DFT results

formula & case & functional & remark & result \\
\hline
non-crystalline SiO$_{2}$ with 4.1 surface OH groups per square nanometer & reaction O-H* + SiMe3(NMe2) → O-SiMe3* + HNMe2 (SiMe3(NMe2) = (dimethylamino)trimethylsilane), 1.45 nm² surface unit cell, gas-phase pressure of 10 Pa & transition-state theory on ωB97M-V//r2SCAN+rVV10 & r2SCAN+rVV10 missed its lab check on sticking probabilities; one patch of a glass that a learned potential made; the saddle may be that of another motion; the slab has a lower form & Arrhenius activation energy of the reaction from the adsorbed state (250 °C) 0.61 eV; log10 of the rate constant of the reaction from the adsorbed state in s⁻¹ (250 °C) 5.5; log10 of the reverse rate constant in s⁻¹ (250 °C) 0.4; log10 of the reaction probability per collision (250 °C) -3.6 \\
TiN(100) (clean surface) & reaction Ru(tmm)(CO)3 → Ru(tmm)(CO)2* + CO* (Ru(tmm)(CO)3 = tricarbonyl(trimethylenemethane)ruthenium) at a full inhibitor layer of acetylacetone (enol) (bound by Hacac → C5H7O2* + ½ H2; 3.4 per nm²), 1.78 nm² surface unit cell, gas-phase pressure of 10 Pa & transition-state theory on r2SCAN+rVV10 & not checked against measurements; from a constrained structure, not a true saddle; its electronic state is in doubt; with estimated vibrations & Arrhenius activation energy of the reaction from the adsorbed state (250 °C) 3.12 eV; log10 of the prefactor of the reaction from the adsorbed state in s⁻¹ (250 °C) 11.3; log10 of the rate constant of the reaction from the adsorbed state in s⁻¹ (250 °C) -18.8 \\
bare Co(0001) surface & reaction HfCp(NMe2)3 → C11H22HfN3* + H* (by C-H scission; HfCp(NMe2)3 = (cyclopentadienyl)tris(dimethylamido)hafnium), 0.84 nm² surface unit cell, gas-phase pressure of 10 Pa & transition-state theory on optB88-vdW//r2SCAN+rVV10 & r2SCAN+rVV10 missed its lab check on sticking probabilities; crowded by its periodic images & Arrhenius activation energy of the reaction from the adsorbed state (250 °C) 0.56 eV; log10 of the rate constant of the reaction from the adsorbed state in s⁻¹ (250 °C) 11.9; log10 of the reverse rate constant in s⁻¹ (250 °C) 8.2; log10 of the reaction probability per collision (250 °C) 0.0 \\
a-Si$_{3}$N$_{4}$ with an areal density of 4.3 per nm² for NH$_{2}$ and 4.3 per nm² for NH & reaction N-H* + MoO2Cl2 → N-MoO2Cl* + HCl at a full inhibitor layer of benzenethiol (bound by PhSH + NH2* → C6H5S* + NH3; 3.4 per nm²), less one molecule per cell,, 1.16 nm² surface unit cell, gas-phase pressure of 10 Pa & transition-state theory on optB88-vdW//r2SCAN+rVV10 & not checked against measurements; its edge-sharing tetrahedra may be unusually reactive; one patch of a glass that a learned potential made; the slab has a lower form; with estimated vibrations & Arrhenius activation energy of the reaction from the adsorbed state (400 °C) 1.32 eV; log10 of the rate constant of the reaction from the adsorbed state in s⁻¹ (400 °C) 3.3; log10 of the reaction probability per collision (400 °C) -5.7 \\
bare Ru(0001) surface & reaction Hf(NMe2)4 → C8H23HfN4* + H* (by C-H scission; Hf(NMe2)4 = tetrakis(dimethylamido)hafnium) at a full inhibitor layer of HCOOH (bound by HCOOH → CHO2* + ½ H2; 7.6 per nm²), less one molecule per cell,, 1.57 nm² surface unit cell, gas-phase pressure of 10 Pa & transition-state theory on optB88-vdW//r2SCAN+rVV10 & not checked against measurements; the inhibitors move aside, over an unknown barrier; with estimated vibrations & Arrhenius activation energy of the reaction from the adsorbed state (250 °C) 0.36 eV; log10 of the rate constant of the reaction from the adsorbed state in s⁻¹ (250 °C) 5.1; log10 of the reverse rate constant in s⁻¹ (250 °C) 7.1; log10 of the reaction probability per collision (250 °C) -4.6 \\
amorphous Al2O3 with 7.2 OH per nm² & reaction Ru(dmbd)(CO)3 → Ru(dmbd)(CO)2* + CO (Ru(dmbd)(CO)3 = tricarbonyl(2,3-dimethylbutadiene)ruthenium), 1.11 nm² cell, gas at 10 Pa & transition-state theory on rev-vdW-DF2//r2SCAN+rVV10 & this method missed its lab check on sticking probabilities; one patch of a glass that a learned potential made; the slab has a lower form & Arrhenius activation energy of the reaction from the adsorbed state (250 °C) 1.61 eV; log10 of the rate constant of the reaction from the adsorbed state in s⁻¹ (250 °C) -2.8; log10 of the reverse rate constant in s⁻¹ (250 °C) 7.6; log10 of the reaction probability per collision (250 °C) -13.8 \\
non-crystalline HfO$_{2}$ with 6.7 surface OH groups per square nanometer & reaction C4H10O3P* + H2O → BuPO3H2 + OH* at a full inhibitor layer of butylphosphonic acid (bound by BuPO3H2 + OH* → PC4H10O3* + H2O; 3.3 per nm²), 1.19 nm² surface unit cell, gas-phase pressure of 10 Pa & transition-state theory on r2SCAN+rVV10 & this method missed its lab check on layers' densities and losses; includes a rearrangement of the surface; one patch of a glass that a learned potential made; the saddle may be that of another motion & Arrhenius activation energy of the reaction from the adsorbed state (250 °C) 0.90 eV; log10 of the prefactor of the reaction from the adsorbed state in s⁻¹ (250 °C) 14.0; log10 of the rate constant of the reaction from the adsorbed state in s⁻¹ (250 °C) 5.3 \\
amorphous MoO$_{3}$ with 4.1 OH/nm² (model of the native oxide on Mo) & reaction O-H* + HfCl4 → O-HfCl3* + HCl at a full inhibitor layer of butanethiol (bound by BuSH + OH* → C4H9S* + H2O; 4.1 per nm²), less one molecule per cell,, 1.46 nm² surface unit cell, gas-phase pressure of 10 Pa & transition-state theory on HSE06-D3(BJ)//r2SCAN+rVV10 & not checked against measurements; from a constrained structure, not a true saddle; one patch of a glass that a learned potential made; the products lie above the transition state; with estimated vibrations & Arrhenius activation energy of the reaction from the adsorbed state (250 °C) 0.60 eV; log10 of the rate constant of the reaction from the adsorbed state in s⁻¹ (250 °C) 7.4; log10 of the reaction probability per collision (250 °C) -0.1 \\
bare Cu(111) surface & reaction Hf(NMe2)4 → C8H23HfN4* + H* (by C-H scission; Hf(NMe2)4 = tetrakis(dimethylamido)hafnium) at a full inhibitor layer of hexanethiol (bound by HexSH → C6H13S* + ½ H2; 6.1 per nm²), less one molecule per cell,, 1.48 nm² surface unit cell, gas-phase pressure of 10 Pa & transition-state theory on optB88-vdW//r2SCAN+rVV10 & not checked against measurements; a structure isn't fully relaxed; a surface atom is drawn up, over an unknown barrier; from a constrained structure, not a true saddle; includes a rearrangement of the surface; the inhibitors move aside, over an unknown barrier; with estimated vibrations & Arrhenius activation energy of the reaction from the adsorbed state (250 °C) 2.77 eV; log10 of the rate constant of the reaction from the adsorbed state in s⁻¹ (250 °C) -16.8; log10 of the reaction probability per collision (250 °C) -29.1 \\
H-terminated Si(110) (one H per top-layer Si atom) & reaction Si-H* + SiMe3(NMe2) → Si-SiMe3* + HNMe2 (SiMe3(NMe2) = (dimethylamino)trimethylsilane), 1.25 nm² surface unit cell, gas-phase pressure of 10 Pa & transition-state theory on ωB97M-V//r2SCAN+rVV10 & r2SCAN+rVV10 missed its lab check on sticking probabilities; a higher saddle may lie on the way; the saddle covers only part of the step & Arrhenius activation energy of the reaction from the adsorbed state (250 °C) 1.92 eV; log10 of the rate constant of the reaction from the adsorbed state in s⁻¹ (250 °C) -8.4; log10 of the reverse rate constant in s⁻¹ (250 °C) -2.3; log10 of the reaction probability per collision (250 °C) -21.1 \\
non-crystalline Ta$_{2}$O$_{5}$ with 4.7 surface OH groups per square nanometer & reaction [C6H5N]H* + HfCl4 → [C6H5N]HfCl3* + HCl at a full inhibitor layer of aniline (bound by aniline + OH* → C6H6N* + H2O; 3.9 per nm²), 1.27 nm² surface unit cell, gas-phase pressure of 10 Pa & transition-state theory on rev-vdW-DF2//r2SCAN+rVV10 & not checked against measurements; one patch of a glass that a learned potential made; the slab has a lower form; with estimated vibrations & Arrhenius activation energy of the reaction from the adsorbed state (250 °C) 2.05 eV; log10 of the rate constant of the reaction from the adsorbed state in s⁻¹ (250 °C) -6.6; log10 of the reverse rate constant in s⁻¹ (250 °C) 10.2; log10 of the reaction probability per collision (250 °C) -19.2 \\
bare W(110) surface & reaction imidazole → N2C3H3* + H* (by N-H scission), 1.13 nm² surface unit cell, gas-phase pressure of 10 Pa & transition-state theory on optB88-vdW//r2SCAN+rVV10 & r2SCAN+rVV10 missed its lab check on sticking probabilities; with estimated vibrations & Arrhenius activation energy of the reaction from the adsorbed state (250 °C) 1.04 eV; log10 of the rate constant of the reaction from the adsorbed state in s⁻¹ (250 °C) 3.8; log10 of the reverse rate constant in s⁻¹ (250 °C) 0.7; log10 of the reaction probability per collision (250 °C) 0.0 \\
Ge(100)-(2×1) with two H per dimer, one on each dimer atom & reaction Ge-H* + GeCl4 → Ge-Cl* + GeHCl3, 1.28 nm² surface unit cell, gas-phase pressure of 10 Pa & transition-state theory on HSE06-D3(BJ)//r2SCAN+rVV10 & r2SCAN+rVV10 missed its lab check on sticking probabilities; with estimated vibrations & Arrhenius activation energy of the reaction from the adsorbed state (250 °C) 1.18 eV; log10 of the rate constant of the reaction from the adsorbed state in s⁻¹ (250 °C) 1.1; log10 of the reverse rate constant in s⁻¹ (250 °C) -1.2; log10 of the reaction probability per collision (250 °C) -10.6 \\
bare Pt(111) surface & reaction MoCl5 → MoCl4* + Cl* at a full inhibitor layer of bis(dimethylamino)dimethylsilane (bound by SiMe2(NMe2)2 → SiC6H17N2* + ½ H2; 1.2 per nm²), 1.67 nm² surface unit cell, gas-phase pressure of 10 Pa & transition-state theory on rev-vdW-DF2//r2SCAN+rVV10 & not checked against measurements; its electronic state is in doubt; with estimated vibrations & Arrhenius activation energy of the reaction from the adsorbed state (400 °C) 0.22 eV; log10 of the rate constant of the reaction from the adsorbed state in s⁻¹ (400 °C) 11.5; log10 of the reverse rate constant in s⁻¹ (400 °C) 11.6; log10 of the forward rate per site in s⁻¹, ignoring the reverse reaction (400 °C) 4.1 \\
2×1 reconstruction of the Si$_{0.5}$Ge$_{0.5}$ (100) surface terminated with one hydrogen per dimerized atom & reaction Si-H* + BuSH → Si-SBu* + H2 (BuSH = butanethiol), 1.22 nm² surface unit cell, gas-phase pressure of 10 Pa & transition-state theory on optB88-vdW//r2SCAN+rVV10 & r2SCAN+rVV10 missed its lab check on sticking probabilities; one random arrangement of the alloy & Arrhenius activation energy of the reaction from the adsorbed state (250 °C) 1.44 eV; log10 of the rate constant of the reaction from the adsorbed state in s⁻¹ (250 °C) -1.9; log10 of the reverse rate constant in s⁻¹ (250 °C) -9.2; log10 of the reaction probability per collision (250 °C) -14.7 \\
a-WO$_{3}$ with 4.1 OH/nm² (W native oxide model) & reaction O-H* + Ru(EtCp)2 → O-Ru(EtCp)* + EtCpH (Ru(EtCp)2 = bis(ethylcyclopentadienyl)ruthenium) at a full inhibitor layer of acetic acid (bound by AcOH + OH* → C2H3O2* + H2O; 3.4 per nm²), 1.46 nm² surface unit cell, gas-phase pressure of 10 Pa & transition-state theory on r2SCAN+rVV10 & not checked against measurements; from a constrained structure, not a true saddle; one patch of a glass that a learned potential made; with estimated vibrations & Arrhenius activation energy of the reaction from the adsorbed state (250 °C) 2.98 eV; log10 of the prefactor of the reaction from the adsorbed state in s⁻¹ (250 °C) 13.2; log10 of the rate constant of the reaction from the adsorbed state in s⁻¹ (250 °C) -15.5; log10 of the reverse rate constant in s⁻¹ (250 °C) -1.4; log10 of the reaction probability per collision (250 °C) -26.2 \\